First-principles data

According to HSE06 ΔSCF on r²SCAN geometries, a Ti(Hf) center in hafnon (HfSiO4) (charge 0, atom: O with 1 Si at 1.63 Å, 1 Ti at 2.04 Å and 1 Hf at 2.29 Å, 2.0 Å from the defect) (remark: such values missed their lab check) has an O 1s binding energy shift with respect to the pristine bulk of -0.12 eV.
At the r²SCAN + Boltzmann transport level, bcc W(100) with 8.1 N atoms per nm², deposited at random and annealed (mean of 2 samples, 161 Å² surface cell) (remark: this method missed its lab check; the bare face reconstructs in this cell) shows a surface diffuseness 1 − p (0 = fully specular) of 0.821 and a resistivity size-effect coefficient per surface, Δρ × t, thick-film limit of 15.98 μΩ cm nm.
At the transition-state theory on optB88-vdW//r²SCAN+rVV10 level, the reaction W(CO)6 → W(CO)5* + CO on a-Si3N4 slab terminated by NH2 (4.3 nm⁻²) and NH (4.3 nm⁻²) (lateral cell area 1.16 nm², under 10 Pa of gas) (remark: r2SCAN+rVV10 missed its lab check on sticking probabilities; its edge-sharing tetrahedra may be unusually reactive; one patch of a glass that a learned potential made; the slab has a lower form; with estimated vibrations) shows a log10 of the net rate per site in s⁻¹ at 150 °C, ignoring competing reactions of -8.4, a log10 of the net rate per site in s⁻¹ at 250 °C, ignoring competing reactions of -6.9, a log10 of the net rate per site in s⁻¹ at 350 °C, ignoring competing reactions of -5.9 and a log10 of the net rate per site in s⁻¹ at 450 °C, ignoring competing reactions of -5.1.
According to HSE06 (relaxed in HSE06), O interstitial in 3:2:1 (In:Ga:Zn) amorphous In-Ga-Zn oxide (site forming a peroxide O–O dimer in charge state 0, first O bound to In (2.10 Å) and In (2.12 Å), second to Zn (2.18 Å) and In (2.21 Å)) (remark: a learned potential made the glass; not checked against measurements, and a related check on crystals missed; one site in one model) has a (0/2-) thermodynamic transition level above the valence band edge of 1.43 eV.
According to optB86b-vdW, a parallel bilayer of WSe2 sliding from AbA BcB to AbA CaC stacking (under a vertical pressure of 2 GPa, sites lettered from the bottom, anions in capitals) (remark: not checked against measurements; sensitive to the choice of valence shells) has a shear DW energy (FK model) of 1.258 eV/nm, a γDW (tensile, Frenkel-Kontorova) of 1.966 eV/nm and a Frenkel–Kontorova width of a tensile-type domain wall of 4.82 nm.
According to LAK on r²SCAN geometries, an O atom (bonded to 1 In, 1 Ga and 1 Zn; 2.87 Å from the defect) at an O vacancy holding one H (charge -1; as H on metal; the missing O was bonded to 1 Ga and 2 Zn; nearest metals Zn at 1.6 Å, Ga at 1.7 Å, Zn at 2.1 Å, Zn at 2.8 Å and Zn at 3.7 Å) in low-density a-InGaZnO4 (ρ = 5.24 g/cm³) (remark: such values missed their lab check; a learned potential made the glass; it may ionize in a larger cell; metals trap two of the electrons, and in HSE06 such forms are almost never as stable as charge +1) has an electric quadrupole coupling constant C_Q of the O-17 nucleus of 4.23 MHz.
At the r²SCAN+rVV10//rev-vdW-DF2 level, HCO* on Si-terminated PtSi(011) (setting with b < a < c) (remark: the same calculation in rev-vdW-DF2 missed its lab check) shows a formation energy relative to CH4(g), H2O(g) and H2(g) of 1.51 eV.
According to HSE06 on r²SCAN geometries, Si:Ga (Fd-3m, 3.12 at.% substitutional, N_Ga = 1.5×10²¹ cm⁻³) (periodically repeated neutral dopants, lattice constants fixed at the undoped r2SCAN values, no SOC) (remark: not checked against measurements) has a Fermi level position below the valence band maximum of the undoped host at the same hole concentration with a jellium background of 0.397 eV.
According to HSE06 on r²SCAN geometries, an O atom (bonded to 2 In and 1 Ga; 2.70 Å from the defect) at an O vacancy holding two H (charge 0; as two H on metals; the missing O was bonded to 2 In and 2 Ga; nearest metals Ga at 2.1 Å, In at 2.1 Å, Ga at 2.2 Å, In at 2.5 Å and Ga at 3.3 Å) in In-Ga-O in the amorphous phase (In:Ga at. ratio 3:1) (remark: such values missed their lab check; a learned potential made the glass) has an electric quadrupole coupling constant C_Q of the O-17 nucleus of 4.82 MHz.
At the r²SCAN level, C on O's site next to interstitial H in alpha-quartz SiO2 (space group P3221) (in its lowest form at each charge) (remark: not checked against measurements) shows a P_min (q = -1, EF at VBM), lowest principal value of the elastic dipole tensor Pij (P > 0 for expansion) of 0.0 eV, a P2 (principal elastic dipole components ordered P1 ≤ P2 ≤ P3, positive = expansive), q = -1, EF = E_VBM of 1.7 eV and a highest elastic dipole principal value for the defect with charge -1, Fermi level at the top of the valence band (expansion positive) of 7.7 eV.
At the r²SCAN with HSE06 band edges level, a Sn(Se) center in zinc-blende ZnSe (optimal growth conditions for doping, Sn at 0 eV and Se at -1.7 eV on a chemical-potential scale where the pure elements are 0) (remark: not checked against measurements) shows a defect formation energy at the valence band maximum (q = +2) of 1.09 eV, a defect formation energy at the valence band maximum (q = +1) of 1.49 eV, a defect formation energy at the valence band maximum (q = 0) of 2.41 eV, a defect formation energy at the valence band maximum (q = -2) of 6.42 eV and a formation energy ΔEf with the Fermi level at the center of the bandgap of 2.41 eV.
At the r²SCAN-D4//ωB97X-D3(BJ) level, the gas-phase dissociative electron attachment e⁻ + CoMe(CO)3 → Co(CO)3⁻ + CH3 (remark: not checked against measurements; the double hybrid and the other functionals disagree; a ground state's spin is unsure) shows an Eth (thermochemical, 0 K) of -0.43 eV.
According to LC-ωPBE-D3(BJ)/SMD//B3LYP-D4, the oxidation of the Ge–Si bond in the SiGe cluster model Ge(SiH3)3-SiH3 by HO2⁻ in water (stepwise oxidation mechanism, 3 additional explicit waters, etchant concentration 1 mol/L) (remark: this method missed its lab check; the change with temperature is unreliable; the vibrations don't confirm a saddle; a lower path may exist; ωB97M-V's barriers for Ge and SiGe are far above those from measured etch rates) has a log₁₀(k_TST/s⁻¹) per bond (80 °C, [etchant] = 1 M) of 1.4.
According to B3LYP-D4/C-PCM, the intermediate in the aqueous cleavage of the Si-Si bond of SiH(OH)2-SiH3 (a cluster model of silicon) by F⁻ (3 further explicit waters, etchant at 1 mol/L, associative path; at this point: adduct) has a silicon–silicon separation along the bond to the leaving group of 2.360 Å, an internuclear separation R(Si–F) of the new bond of 1.771 Å and an angle between the newly bound group and the leaving group at the reaction center of 87 deg.
According to RPBE//rev-vdW-DF2, the reaction Ru(CF3C(O)CC(CF3)O)(hfac)(CO)2* → Ru(hfac)(CO)2* + CF3C(O)CC(CF3)O* on Ru(0001) (hfac: hexafluoroacetylacetonate) (remark: close to its periodic image, so may depend on the cell's size) has an Ea from the adsorbed reactant of 0.72 eV.
At the optB88-vdW on rev-vdW-DF2 geometries level, an ordered monolayer of the amine C18H39N (R-NH2 → RNH2*, R = octadecyl) on pristine Mo(110) (4.77 molecules/nm², 1 per cell) (remark: not checked against measurements; noisy by about 0.05 eV) shows a work function of the bare surface of 4.85 eV.
According to ωB97X-D3(BJ), gaseous AlH3(OH2)⁺ (doublet, cation of: aquatrihydridoaluminium) has a length of the shortest bond between central Al and ligand H of 1.547 Å, a longest Al(center)–H(ligand) distance of 1.669 Å, an Al-O internuclear distance of 1.886 Å, a smallest angle subtended at aluminum by two bonded hydrogen atoms of 58 deg, a largest angle subtended at Al by two H atoms of 137 deg and a θ_min(H–Al–O) of 104 deg.
At the r²SCAN level, Hf0.75Zr0.25O2 in the tetragonal P42/nmc structure with La replacing 12.5% of the cations, charge-balanced by vacancies on 3.12% of the O sites (stress-free, Hf21Zr7La4O62 SQS supercell, one configuration) (remark: the same calculation in r2SCAN+rVV10 missed its lab check; the tetragonal cell is distorted, and is tetragonal only on average; nearer to cubic than to tetragonal) shows a one third of the trace of the static dielectric tensor at fixed strain of 34.0, a smallest principal static relative permittivity, strain-clamped of 29.1, a second-largest principal static permittivity at constant strain of 29.4 and a largest principal static εr at constant strain of 43.6.
According to HSE06, W(i) diffusion in baddeleyite-type HfO2 (path: the lowest for long-range travel along one line, charge +2) (remark: a change of spin could lower the barrier; a rival form or path lies close; not checked against measurements) has a lowest eigenvalue of the saddle-point elastic dipole tensor relative to the orientation-averaged ground state (positive for lattice expansion) of 1.4 eV, a second-largest eigenvalue of the migration dipole tensor P_sad − ⟨Pgs⟩, ground state averaged over its orientations, positive sign for dilation of 11.3 eV and a largest eigenvalue of ΔPij = Pij(saddle) − ⟨Pij(ground state)⟩ averaged over orientations (positive for lattice expansion) of 16.9 eV.
At the harmonic transition-state theory on rev-vdW-DF2 level, the reaction CoH(PF2)(PF3)* → CoH(PF3)* + PF2* on Al/Co-terminated CoAl(110) (remark: this method missed its lab check on barriers) shows a base-10 logarithm of the forward reaction rate constant in s⁻¹ at 200 °C of 4.4, a base-10 logarithm of the forward reaction rate constant in s⁻¹ at 300 °C of 5.9 and a base-10 logarithm of the forward reaction rate constant in s⁻¹ at 400 °C of 6.9.
According to r²SCAN molecular dynamics, one impact of a neutral 5 eV Ar atom on (0001) facet of a graphite crystal (incidence angle 60° from the surface normal, impact parameters 1.42 and 1.17 Å to two top-layer C atoms, slab at 0 K, depth measured from the topmost host atom, positive inward) (remark: one trajectory, not a mean) has a r(projectile–nearest atom) at t = 1.3 fs of 3.50 Å, a r(projectile–nearest atom) at t = 15.6 fs of 3.13 Å, a r(projectile–nearest atom) at t = 28.6 fs of 2.79 Å, a r(projectile–nearest atom) at t = 41.6 fs of 2.64 Å, a r(projectile–nearest atom) at t = 57.2 fs of 2.70 Å and a r(projectile–nearest atom) at t = 65 fs of 2.60 Å.
At the r²SCAN+rVV10 level, an isolated TiO2(101) slab of 4 cation layers cleaved from bulk anatase (I41/amd) (2×1 supercell, 5 H2O adsorbed on each surface per 39 Å² cell) (remark: not checked against measurements) shows an interlayer spacing between cation layers 1 and 2 (numbered from the surface, averaged over both faces) of 3.514 Å and an interlayer spacing between cation layers 2 and 3 (numbered from the surface, averaged over both faces) of 3.499 Å.
At the HSE06 level, an O(i) center in wurtzite ZnO (most stable geometry for each charge state) (remark: not checked against measurements) shows a CTL (+1/0) referenced to the valence band edge, cell volume changed hydrostatically by -1.5% of 0.639 eV, a CTL (+1/0) referenced to the valence band edge, cell volume changed hydrostatically by +1.5% of 0.727 eV, a defect level E(+1/0) − Ev, (001) biaxial strain of -2% of 0.615 eV, a defect level E(+1/0) − Ev, (001) biaxial strain of +2% of 0.758 eV, a CTL (+1/0) from the valence band edge at -1% strain, [100] uniaxial loading, most favourable orientation of 0.651 eV and a CTL (+1/0) from the valence band edge at +1% strain, [100] uniaxial loading, most favourable orientation of 0.687 eV.
At the HSE06 on r²SCAN geometries (VASP) level, In-site Sb at the (111) ISF in InSb (space group F-43m, cubic) (charge state 0) (remark: not checked against measurements; the reference site may not be converged) shows a segregation energy at the site closest to the fault plane (negative = bound) of -0.055 eV.
At the r²SCAN+rVV10 level, magnesium-doped ZrO2 in the polar Pca2_1 phase, Mg on 3.12% of cation sites with compensating V_O on 1.56% of O sites (Zr31MgO63 SQS supercell, one configuration, matched to the polar phase's (111) plane at -3% biaxial strain, own lowest-energy orientation) shows a Bader charge of Mg (average) of 1.76 e, a Bader charge of Zr (average) of 2.68 e and a Bader charge of O (average) of -1.35 e.
According to HSE06 on r²SCAN geometries, a Zn atom (bonded to 4 O; 3.67 Å from the defect) at interstitial H (charge -1; as H on metal; nearest metals Zn at 1.6 Å, In at 2.2 Å, Ga at 2.2 Å, Ga at 3.3 Å and Zn at 3.6 Å) in amorphous indium gallium zinc oxide with an atomic ratio of In:Ga:Zn = 1:2:1 (remark: such values missed their lab check; a learned potential made the glass; usually not the lowest form at this charge; includes a lasting rearrangement of the glass) has an electric quadrupole interaction constant C_Q(⁶⁷Zn) of 27.7 MHz.
According to CCSD(T)//ωB97X-D3(BJ), the gas-phase dissociation BH(NEt2) → BH + NEt2 (remark: not checked against measurements) has a 0 K bond dissociation energy of 4.50 eV.
According to PBEsol ΔSCF on r²SCAN+rVV10 geometries, a surface Cu atom (bonded to 8 Cu, and to Si of the adsorbate; 0.1 Å above the adsorbate-free surface's top heavy atom; one of 2 alike) beside the adsorbed product of the step SiMe3(NMe2) → SiMe3* + NMe2* on pristine Cu(100) (at a coverage of 0.99/nm²) (remark: its lab check passed, but had no case like this; the product may have lower forms) has a Cu 2p3/2 core-electron binding energy (CEBE) from EF on a scale anchored to one measured line of 932.69 eV and a ΔEB(Cu 2p3/2) relative to the substrate line of -0.12 eV.
According to HSE06 on r²SCAN geometries, an O atom (bonded to 1 In, 1 Ga and 1 Zn; 3.28 Å from the defect) at an O vacancy holding one H (charge +1; as H on metal; the missing O was bonded to 3 In and 1 Ga; nearest metals Ga at 1.8 Å, In at 2.4 Å, In at 2.5 Å, In at 2.5 Å and Ga at 3.6 Å) in amorphous indium gallium zinc oxide with an atomic ratio of In:Ga:Zn = 2:1:2 (remark: such values missed their lab check; a learned potential made the glass) has an electric quadrupole coupling constant C_Q of the O-17 nucleus of 4.64 MHz.
According to harmonic transition-state theory on optB88-vdW//rev-vdW-DF2, the reaction RhCp(CO)* → Rh(CO)* + (Cp)* on Rh(111) (remark: the same calculation in rev-vdW-DF2 missed its lab check on barriers; DFT didn't follow the whole path) has a base-10 logarithm of the forward reaction rate constant in s⁻¹ at 200 °C of 6.6, a base-10 logarithm of the forward reaction rate constant in s⁻¹ at 300 °C of 7.8, a base-10 logarithm of the forward reaction rate constant in s⁻¹ at 400 °C of 8.6 and a log10 of the reverse reaction rate per site in s⁻¹ at unit coverages and 300 °C of 7.1.
According to rev-vdW-DF2//r²SCAN+rVV10, AlMe2(OiPr) adsorbed on bare bixbyite In2O3(111) (associative (non-dissociative) adsorption at 0.56 nm⁻²) (remark: not checked against measurements; counts from the monomer, though the vapour can be largely dimers; at best metastable, as a reacted form is lower in r2SCAN+rVV10) has an adsorption energy (negative if bound) of -2.77 eV.
According to PBEsol + defect scattering theory, niobium displaced off-center from the cobalt lattice site in CoSi2 (space group Fm-3m, cubic) (remark: not checked against measurements) has a residual resistivity increase per at.% of defects, dilute limit of 18.9 μΩ cm per at.%.